Calculated properties

Q: What does r2SCAN+rVV10 give for the etch step (*Ge)(*GeH)(*Si)Si(OH) + HCl(g) → (*Ge)(*GeH)SiCl(OH) + *SiH (HCl breaking the Si-Si back bond) on (100)-oriented Si0.5Ge0.5 with every surface dimer passivated as Si–OH and Ge–H, on alternate sides of the dimer row (reacting Si initially bonded to O (1.66 Å), Si (2.36 Å), Ge (2.40 Å) and Ge (2.47 Å), breaking the 2.36 Å bond, cell area 1.22 nm²) (remark: one random arrangement of the alloy)?
A: The Si-Cl distance at the transition state (a bond that the reaction forms) is 3.00 Å, the Si-H distance at the transition state (a bond that the reaction forms) is 1.84 Å, the Cl-H distance at the transition state (a bond that the reaction breaks) is 1.83 Å, the Si-Si distance at the transition state (a bond that the reaction breaks) is 2.62 Å and the lower bound on the transition state's imaginary frequency is 770 cm-1.

Q: What does r2SCAN+rVV10 give for the etch step (*Si)2SiCl2 + HCl(g) → (*Si)SiCl3 + *SiH (HCl breaking the Si-Si back bond; once the site has reacted with 1 HCl) on Si(111), with one H on each top Si atom (1.15 nm² cell)?
A: The Si-Cl distance at the transition state (a bond that the reaction forms) is 2.87 Å, the Si-H distance at the transition state (a bond that the reaction forms) is 1.82 Å, the Cl-H distance at the transition state (a bond that the reaction breaks) is 1.79 Å, the Si-Si distance at the transition state (a bond that the reaction breaks) is 2.80 Å and the lower bound on the transition state's imaginary frequency is 733 cm-1.

Task: estimate the r2SCAN+rVV10 result for the etch step (*O)Si(CH3)3 + HCl(g) → *OH + SiCl(CH3)3(g) (HCl breaking the last Si-O back bond) on α-cristobalite SiO2(101) at a single-silanol coverage of 4.9 groups/nm² (simulation cell of 1.63 nm²).
Answer: Si-Cl distance at the transition state (a bond that the reaction forms) 2.53 Å, O-H distance at the transition state (a bond that the reaction forms) 0.98 Å, Cl-H distance at the transition state (a bond that the reaction breaks) 2.15 Å and Si-O distance at the transition state (a bond that the reaction breaks) 2.21 Å